According to r2SCAN+rVV10//rev-vdW-DF2, gaseous GaC6H13O3 in the saturated vapor over solid Ga2(C4H7O3)2(Me)4 (C4H7O3 has SMILES COC(=O)C(C)[O-]) (P21/c molecular crystal with 2 formula units in the primitive unit cell) (remark: the same calculation in rev-vdW-DF2 missed its lab check on differences between like compounds; melting and decomposition are ignored) has a yi at T_sat(1 Torr) of 0.11. At the scalar-relativistic r2SCAN level, an isolated neutral Se–Xe atom pair (lowest-energy electronic solution found, vs. two non-interacting atoms) (remark: not checked against measurements) shows an interaction energy at a separation of 1.3 Å of 71.33 eV, an interaction energy at a separation of 1.4 Å of 48.77 eV, an interaction energy at a separation of 1.5 Å of 33.06 eV, an interaction energy at a separation of 1.6 Å of 22.20 eV, an interaction energy at a separation of 1.8 Å of 9.682 eV and an interaction energy at a separation of 2 Å of 4.049 eV. According to GGA-PBEsol, the Ni-Hf-Ga compound Ni2HfGa [No. 225] (r²SCAN geometry) has a ρ₀λ figure of merit in the constant-mean-free-path approximation of 10.0 ×10⁻¹⁶ Ω m². At the r²SCAN level, a carbon atom occupying a silicon lattice site in zincblende Ge0.5Si0.5 (ordered cell, neutral defect) shows a distance between C and its 4 nearest Ge neighbours of 2.10 angstrom and a stretching force constant between carbon and each of its 4 nearest germanium atoms of 5.2 eV/Å². According to r2SCAN+rVV10 on rev-vdW-DF2 geometries, an ordered monolayer of the thiol C11H25NS (R-SH → RS* + ½ H2, R = 11-aminoundecyl) on bare (0001)-oriented ruthenium surface (remark: not checked against measurements; a small difference, which magnifies errors) has a ΔE per added molecule (3.97 → 4.54 molecules/nm², ΔE < 0 favorable) of -3.1 eV and a ΔE per added molecule (4.54 → 5.29 molecules/nm², ΔE < 0 favorable) of -2.8 eV. At the ωB97M-V/C-PCM//B3LYP-D4 level, H3PO4-mediated Si–N bond scission in the SiCN model cluster Si(OH)3-NHCH3 in water (explicit solvation by 3 further H2O, 1 mol dm⁻³ etchant, by an associative mechanism) (remark: this method missed its lab check; ωB97M-V's Si-N barriers are far below those from measured etch rates) shows a ΔG‡ at 25 °C (maximum rise in G from the reactants or any prior minimum) of 22.9 kJ mol⁻¹ and a log10 of the pseudo-first-order Eyring rate constant per bond in s⁻¹ at 25 °C and 1 mol/L etchant of 8.8. According to r2SCAN+rVV10, the reaction Hf(NMe2)4 → C8H23HfN4* + H* (by C-H scission; Hf(NMe2)4 = tetrakis(dimethylamido)hafnium) at a full inhibitor layer of trichloro(propyl)silane (bound by Si(nPr)Cl3 → SiC3H7Cl2* + Cl*; 2.0 per nm²) on Cu (111), bare (1.48 nm² surface unit cell) (remark: an unconfirmed saddle; the inhibitors move aside, over an unknown barrier) has a length of the reacting C–H bond in the transition-state structure of 1.59 angstrom, a length of the reacting H–Cu bond in the transition-state structure of 2.04 angstrom and a length of the reacting C–Cu bond in the transition-state structure of 2.82 angstrom. According to r2SCAN on HSE06 geometries, a complex of oxygen at an interstitial site and oxygen at an interstitial site in 4H-SiC (4H polytype, charge +1, spin 1/2, about Cs symmetry, nucleus: C with 4 Si at 1.86 to 1.93 Å, 2.93 Å from the atom with the most spin) (remark: this charge is never the stable one) has a Voronoi atomic spin population ρ of 0.023 electrons. At the ωB97M-V/SMD//B3LYP-D4 with no outer waters level, the aqueous [NbOCl(OH)3(H2O)]⁻ ion (distorted octahedron, spin multiplicity 1) shows an IAO partial charge of Nb of 1.75 e, an IAO charge on the Cl ligand of -0.77 e, a mean IAO fragment charge per hydroxido ligand of -0.47 e, a net charge on the oxo O atom from IAO population analysis of -0.71 e, a total IAO partial charge of the H₂O ligand of 0.16 e and a most positive IAO partial charge among the hydrogen atoms of 0.434 e. According to PBEsol ΔSCF on r2SCAN+rVV10 geometries, a C atom (bonded to H and 2 C, and to Ru of the surface; one of 4 alike) of intact adsorbed benzotriazole on bare RuAl(110) (coverage 1.00 per nm²) (remark: not checked against measurements) has a core-level C 1s binding-energy shift (relative to C bonded to H and 2 C in gaseous benzotriazole, 1.38 and 1.40 Å from its heavy neighbours, after adding the adsorbate-free surface's work function) of -1.32 eV. At the r2SCAN+rVV10 level, the reaction Hf(NEtMe)4 → C12H31HfN4* + H* (by C-H scission; Hf(NEtMe)4 = tetrakis(ethylmethylamido)hafnium) at a full inhibitor layer of aniline (bound by aniline → C6H6N* + ½ H2; 2.0 per nm²), less one molecule per cell, on bare W(110) (1.48 nm² cell) (remark: not checked against measurements; an unconfirmed saddle) shows an ETS − E(separated reactants) of -1.78 eV, an activation barrier from the adsorbed state of 0.31 eV and a TS energy on the inhibited surface relative to that on the uninhibited surface, each at its best site of 1.63 eV. At the ωB97M-V without VV10//ωB97X-D3(BJ) level, gaseous Rh(C5Me5)(CO) (name: carbonyl(pentamethylcyclopentadienyl)rhodium) (remark: a ground state's spin is unsure) shows a dipole moment of 3.10 D. At the PBEsol ΔSCF on r2SCAN+rVV10 geometries level, a Si atom (in H5Si2; bonded to 3 H and Si) of reacted Si2H6 (split into H5Si2 (on O) and H (on Al)) on bare (0001) surface of α-Al2O3 (surface coverage 0.73 nm⁻²) (remark: not checked against measurements; other products may be lower) shows a BE(Si 2p3/2) − BE(Si 2p3/2, Si bonded to 3 H and Si in Si2H6 gas) of -0.42 eV. At the LC-ωPBE-D3(BJ)/SMD//B3LYP-D4 level, Si–Si bond cleavage by aqueous F⁻ at the (100)-like SiH2-Si edge site of the H-terminated Si10 cage cluster (extra explicit H2O: 3, etchant: 1 mol/L, pathway: direct, no adduct) (remark: this method missed its lab check; the change with temperature is unreliable) shows a log10 of the pseudo-first-order Eyring rate constant per bond in s⁻¹ at 80 °C and 1 mol/L etchant of -6.1. At the r2SCAN+rVV10//rev-vdW-DF2 level, the reaction Ti(CH3CH(CH3)OH)(CH3CH(CH3)O)3(NH)* → Ti(CH3CH(CH3)O)3(NH)* + CH3CH(CH3)OH* on N/Ti-terminated TiN(100) (remark: the same calculation in rev-vdW-DF2 missed its lab check) shows a forward activation barrier from the adsorbed reactant of 0.46 eV. According to ωB97X-D3(BJ), gaseous TeCl3 (name: tellurium trichloride) has a harmonic vibrational frequency of mode 1 of 6 (ascending order) of 80 1/cm, a harmonic vibrational frequency of mode 2 of 6 (ascending order) of 111 1/cm, a harmonic vibrational frequency of mode 3 of 6 (ascending order) of 164 1/cm, a harmonic vibrational frequency of mode 4 of 6 (ascending order) of 319 1/cm, a harmonic vibrational frequency of mode 5 of 6 (ascending order) of 324 1/cm and a harmonic vibrational frequency of mode 6 of 6 (ascending order) of 412 1/cm.